DFT results

m-HfO₂(1̄11) chlorinated to 9.2 Cl per nm², reaction Hf(C2H5)* + 3 Cl* → Hf vacancy + HfCl3(C2H5)(g) at a top Hf atom (originally bonded to 4 O and 3 Cl), simulation cell with a 1.31 nm² cross-section parallel to the surface
functional: RPBE//r2SCAN+rVV10
remark: not checked against measurements; includes the strain of a crowded layer; may include a rearrangement of the surface
E_des of the etch product: -0.62 eV

α-Al₂O₃(0001) slab with a fluorinated surface holding 10.2 F per nm², reaction Al(C2H5)2* + F* → Al vacancy + AlF(C2H5)2(g) at a top Al atom (originally bonded to 3 F and 3 O), on a reconstructed surface, cell area 1.37 nm²
functional: HSE06-D3(BJ)//r2SCAN+rVV10
remark: not checked against measurements; a state may be metastable; the starting site has a lower form; the surface has many rebuilt forms, and lower ones may exist
E_des of the etch product: 3.71 eV